Within G0W0 with the Bethe-Salpeter equation (from r²SCAN), scheelite hafnium germanate (remark: estimated for the indirect exciton, with the direct one at 6.42 eV) is found to have a theoretical optical gap by G0W0 and the Bethe-Salpeter equation of 6.31 eV.
Within G0W0 with the Wannier-Mott model (from r²SCAN), PbB2Se4 in I422 (remark: with the binding by the Wannier-Mott model) is found to have a theoretical optical gap by G0W0 and the Bethe-Salpeter equation of 2.91 eV and an energy of the lowest direct exciton by G0W0 and the Bethe-Salpeter equation of 2.97 eV.
Within G0W0 with the Bethe-Salpeter equation (from r²SCAN), rhombohedral Mg2ScSbO6 in R3, rhombohedral is found to have a theoretical optical gap by G0W0 and the Bethe-Salpeter equation of 6.11 eV, an energy of the lowest direct exciton by G0W0 and the Bethe-Salpeter equation of 6.20 eV and a theoretical binding energy of the exciton that the optical gap counts of 0.53 eV.
double perovskite Ba2YSbO6 was studied in G0W0 with the Bethe-Salpeter equation (from r²SCAN), where its theoretical optical gap by G0W0 and the Bethe-Salpeter equation equals 5.83 eV, its energy of the lowest direct exciton by G0W0 and the Bethe-Salpeter equation equals 5.83 eV and its theoretical binding energy of the exciton that the optical gap counts equals 0.51 eV.